Calculations on a neutral W vacancy in WMoSe2Te2 (space group P-6m2) (24-atom cell) with LDA (remark: doubtful: the moment doesn't fit the electron count, so bands are partly filled on this k-mesh) yield a total spin magnetic moment of the cell of 0.545 Bohr magnetons and a largest local spin magnetic moment μ_spin of 0.081 Bohr magnetons. Calculations on the (110) face of Pb2TeS (space group P4/mmm) (12.6 Å slab) with TPSS (remark: doubtful: it includes the strain energy of another functional's geometry) yield a γ_surf of 0.1 J/m².